At the HSE06 level, P in an interstitial position in carbon (Fd-3m) (remark: a lower state may be missing; the host's gap may be too narrow; this method missed its lab check) shows a (+/0) thermodynamic transition level above the valence band edge of 1.58 eV, a (+/0) thermodynamic transition level below the conduction band edge of 3.72 eV, a (0/-) thermodynamic transition level above the valence band edge of 4.11 eV and a (0/-) thermodynamic transition level below the conduction band edge of 1.18 eV.
At the HISS level, the F dopant at the O site of amorphous Ga-Zn-O with cation ratio Ga:Zn = 2:1 (O site originally coordinated by three Ga at 1.84, 1.86 and 1.87 Å, Fermi level at the CBM, relative to ½F2 and ½O2) (remark: a learned potential made the glass; not checked against measurements; one site in one model) shows a defect formation energy E^f[X^q] for q = +1 of 1.06 eV.
At the HSE06 on r2SCAN+rVV10 geometries level, a vacuum-separated Hf0.5Zr0.5O2 (011) slab containing 6 cation planes and constructed from the non-centrosymmetric orthorhombic structure (space group Pca2_1) (clean slab, c as the polar axis, Hf layers alternating with Zr layers) (remark: not checked against measurements; it may have no barrier to the lower form; only metastable) shows a ΔE_vac (P+ surface minus P− surface) of -0.75 eV.
At the r2SCAN+rVV10 level, tetraisopropoxohafnium adsorbed on bare TiN(100) (1.78 nm² cell) shows a closest Hf···N contact, Hf of the molecule to N of the surface of 1.98 Å, a closest O···Ti contact, O of the molecule to Ti of the surface of 2.18 Å, a maximum Hf-O bond elongation upon adsorption of 8 % and a net charge of the adsorbed molecule by Bader charge analysis of -0.53 e.
At the HSE06-D3(BJ)//r2SCAN+rVV10 level, the etch step (*Si)3SiF + HF(g) + HF(g) → (*Si)2SiF2 + *SiH + HF(g) (HF breaking the Si-Si back bond, with a second HF as the proton's relay) on Si(111) with one H on each top Si atom (1.15 nm² surface cell) (remark: r2SCAN+rVV10 missed its lab check on barriers) shows an E(TS) − E(adsorbed state) of 2.14 eV, an apparent activation barrier relative to the separated reactants of 1.49 eV and an energy barrier of the back reaction from the adsorbed products of 2.14 eV.
According to detailed balance with unit sticking on r2SCAN+rVV10//rev-vdW-DF2, Al(EtCp)(CH3)2 adsorbed on Al/Co-terminated CoAl(110) (remark: the same calculation in rev-vdW-DF2 missed its lab check on binding energies; some starts fell apart, so it may be short-lived; the slab's lower magnetic state isn't used) has a log10(kd/s⁻¹) for desorption at 200 °C of -12.5, a log10(kd/s⁻¹) for desorption at 300 °C of -6.6 and a log10(kd/s⁻¹) for desorption at 400 °C of -2.5.
According to r2SCAN on HSE06 geometries, Be on the Si site in quartz (silica) (P3221) (charge -1, spin 1/2, about C1 symmetry, nucleus: O with 1 Si at 1.62 Å and 1 Be at 1.64 Å, 2.27 Å from the atom with the most spin) (remark: in a test radical the isotropic part was over 25% off the all-electron value) has an isotropic ¹⁷O HFCC of -79.1 MHz and an anisotropic part b of the ¹⁷O hyperfine interaction (A∥ = a_iso + 2b) of -72.5 MHz.
According to r2SCAN with half a core hole, an O atom (neighbours Ga at 1.97 Å (which has 4 O), Ga at 1.99 Å (4 O), Ga at 2.02 Å (4 O), Zn at 2.20 Å (5 O); 2.43 Å from the defect) at an O vacancy (charge +2; the missing O was bonded to 1 Ga and 2 Zn; nearest metals Zn at 1.9 Å, Ga at 2.1 Å, Zn at 2.6 Å, Zn at 2.8 Å and Zn at 3.3 Å) in amorphous InGaZnO4 (remark: such values missed their lab check; a learned potential made the glass) has a change in oxygen K-edge X-ray absorption onset energy from that of the same atom without the defect of 0.29 eV and an O K-edge XAS spectral centroid relative to that of the same atom in the absence of the defect of -0.14 eV.
At the r2SCAN on r2SCAN+rVV10 geometries level, an O atom (bonded to C, and to Ru of the surface; one of 2 alike) of intact adsorbed Co(CO)3(NO) on pristine RuAl(110) (coverage = 1.00/nm2) (remark: at best metastable, as a reacted form is lower) shows a ground-state q_Bader(O) of -1.11 e, a Bader charge of O with the core hole (hole charge included) of -0.75 e, a screening electrons gained by the adsorbate with the core hole (Bader count, which overstates charge transfer) of 0.89 and a spread of initial-state O 1s binding-energy shifts over like sites (maximum minus minimum) of 0.06 eV.
According to LDA, Ba-doped SrTiO3 perovskite (4 Ba replacing Sr per 8 f.u.) (one quasi-random cell, (001) film clamped to the lattice of SrVO3, space group P42mc, pseudocubic axes a ≤ b) (remark: not checked against measurements; for one orientation of the dopants; omits the quantum motion that keeps real SrTiO3 non-polar; includes local shifts around the defects) has an average a-axis polar displacement of titanium atoms of 0.000 Å, a mean Ti polar displacement ⟨ub⟩ of 0.000 Å and an average c-axis polar displacement of titanium atoms of 0.225 Å.
At the HSE06 level, P on the Hf site in m-hafnia (defect charge -1, P relaxes away from the ideal site) shows a shortest P–O distance among the neighbors of P and of its initial site of 1.63 Å, a k_stretch(P–O) for the O closest to P among those adjacent to it or to its initial site of 17.1 eV/Å², a phosphorus–oxygen separation (2nd closest O atom neighbouring P or its initial position) of 1.64 Å, a P–O stretching force constant for the 2nd nearest O atom among the neighbors of P and of its initial site of 15.5 eV/Å², a 3rd shortest P–O distance, counting neighbors of P and of its unrelaxed position of 1.68 Å and a k_stretch(P–O) for the 3rd closest O to P among those adjacent to it or to its initial site of 13.2 eV/Å².
According to scalar-relativistic LDA, an isolated pair of neutral Sn and Pt atoms (lowest electronic state found, classical scattering by the repulsive part of the potential, by centre-of-mass energy) (remark: not checked against measurements) has a diffusion cross-section Q⁽¹⁾ at E = 100 eV of 5.59 Å², a diffusion cross-section Q⁽¹⁾ at E = 300 eV of 3.73 Å², a diffusion cross-section Q⁽¹⁾ at E = 1000 eV of 2.16 Å² and a diffusion cross-section Q⁽¹⁾ at E = 3000 eV of 1.22 Å².
At the transition-state theory on rev-vdW-DF2//r2SCAN+rVV10 level, the reaction WCl5 → WCl4* + Cl* at a full inhibitor layer of (dimethylamino)trimethylsilane (bound by SiMe3(NMe2) → SiC5H14N* + ½ H2; 2.0 per nm²) on bare W(110) (1.48 nm² cell, gas at 10 Pa) (remark: not checked against measurements; from a constrained structure, not a true saddle; the inhibitors move aside, over an unknown barrier; with estimated vibrations) shows an Arrhenius activation energy of the reaction from the adsorbed state at 400 °C of 0.49 eV, a log10(k/s⁻¹) from the adsorbed state at 400 °C of 9.6 and a log10(r_fwd / s⁻¹) per site at 400 °C, reverse reaction neglected of 4.0.
According to HSE06, a N-site vacancy paired with O on the N site in 2H-aluminum nitride (charge -1, spin 1/2, about Cs symmetry, nucleus: Al with 2 N at 2.01 to 2.02 Å and 1 Al at 2.61 Å, with the most spin) has a ²⁷Al nuclear quadrupole coupling constant (NQCC) of -5.87 MHz, a quadrupole asymmetry parameter of 0.71, a spin density integrated over the atom's Voronoi cell of 0.225 electrons, a l = 0 projected spin population in the atom's PAW sphere of 0.001 electrons, a l = 1 component of the spin population in the atom's PAW sphere of 0.043 electrons and a d-orbital spin population in the atom's PAW sphere of 0.025 electrons.
According to PBE0-D3(BJ) on r2SCAN+rVV10 geometries, the reaction Si-N + CH3OH → Si-OCH3 + H-N of one molecule with one Si-N bond in hydrogenated amorphous silicon carbonitride (SiCN:H) with 39% H (modelled as Si36N22C28H54) (at one 1.72 Å bond picked as typical, with the attacked Si bonded to 2 N and 2 C, and the leaving N to 3 Si at angles of 113° and 121° to the bond) (remark: not checked against measurements; the glass is a bond-switching model) has a ΔE(free molecule + empty glass → pre-reaction complex) of -0.57 eV.
At the PBEsol ΔSCF on HSE06 geometries level, a Si atom (bonded to 3 Si at 2.31 to 2.37 Å; 0.0 Å from the defect's centre; 0.7 Å into the Si from the interface) at a Si dangling bond (backed by three Si, a centre of the Pb family) (charge -1; 0.7 Å into the Si from the interface) in a stack of SiO2 on Si(001) under 1.5% biaxial compression (remark: atoms' shifts narrowly missed their lab check; one small model of the interface; the frozen core made Si's shifts 12% too large in test molecules) shows a Si 2p core-level shift relative to the same atom in the defect-free structure of -1.28 eV, a ΔEB^initial(Si 2p) vs. the same atom without the defect of -1.04 eV and a final-state component of the Si 2p CLS vs. the same atom in the defect-free cell of -0.24 eV.
At the HSE06 level, Ir on the Y site in bixbyite yttria (substitutional site 8a, coordination number 6 with O ligands, mean bond length at the site 2.28 Å) shows a highest thermodynamically stable charge state of 3 e and a lowest stable charge state of -2 e.
At the r2SCAN+rVV10 level, the reaction N-H* + SiMe3(NMe2) → N-SiMe3* + HNMe2 (SiMe3(NMe2) = (dimethylamino)trimethylsilane) on Si3N4 (amorphous, 4.3 F and 4.3 NH per nm² of surface) (1.16 nm² supercell) (remark: not checked against measurements; its edge-sharing tetrahedra may be unusually reactive; one patch of a glass that a learned potential made; the slab has a lower form) shows a reaction energy with the products still adsorbed, referenced to the separated reactants of -0.94 eV, a ΔE_rxn (separated reactants → separated products) of -0.49 eV and a desorption energy of the gaseous by-product of 0.45 eV.
At the ωB97M-V//ωB97X-D3(BJ) level, the gas-phase dissociation AsH(CF3)⁺ (rearranged) → AsH + CF3⁺ (remark: not checked against measurements) shows a D(0 K) of 2.72 eV.
According to HSE06 on r2SCAN geometries, an O atom (bonded to 1 In, 1 Ga and 1 Zn at 1.82 to 2.29 Å) in amorphous multicomponent oxide with In, Ga and Zn cations in a mole ratio of 1:1:2 (quenched structure 4, no defects) (remark: such values missed their lab check; a learned potential made the glass) has a NQCC C_Q for ¹⁷O of 5.64 MHz.
According to r2SCAN+rVV10, the reaction Ru(EtCp)2 → Ru(EtCp)* + EtCp* (Ru(EtCp)2 = bis(ethylcyclopentadienyl)ruthenium) on OH-terminated a-WO3 (4.1 OH/nm²) as a model for tungsten native oxide (1.46 nm² supercell) (remark: not checked against measurements; one patch of a glass that a learned potential made) has a reaction energy with the products still adsorbed, referenced to the separated reactants of 0.73 eV.
At the r2SCAN level, As on the N site in hexagonal gallium nitride (defect charge +1, spin magnetic moment 1 μB) (remark: rough, as its electronic state depends on the k-points) shows a d(As–Ga) to the closest Ga atom of 2.27 Å, a distance between As and its 2nd closest neighboring Ga atom of 2.28 Å, a 3rd shortest As–Ga interatomic distance of 2.28 Å and a 4th shortest As–Ga interatomic distance of 2.32 Å.
At the HSE06 level, C on As's site in free-standing monolayer arsenene (buckled honeycomb) (remark: such sites, shapes and spins missed their lab check) shows a total spin magnetization for charge state +1 of 0.0 μB, a shortest C–As interatomic distance at charge +1 of 1.94 Å, a Bader net charge on carbon in charge state +1 of -1.02 e, a total spin magnetization for charge state 0 of 1 μB, a shortest C–As interatomic distance at charge 0 of 1.97 Å and a Bader net charge on carbon in charge state 0 of -1.05 e.
At the r2SCAN+rVV10 level, the 180° domain wall parallel to (21-30) in BN (wurtzite, P6_3mc) (IDB* with kinks 2.5 u.c. apart, migration step = shift of the existing kinks, +4% biaxial strain ⊥ c) (remark: this method missed its lab check) shows a normal expansion at the domain wall, δ⊥ of 4 pm.